First-principles data

PBEsol on HSE06 geometries gives Ba on Hf's site next to Sn on Hf's site in monoclinic HfO2 [P21/c] (charge -1, spin 1/2, about C1 symmetry, nucleus: Hf with 7 O at 2.02 to 2.32 Å, 2.11 Å from the atom with the most spin) an atomic spin population (Voronoi partitioning) of 0.002 electrons.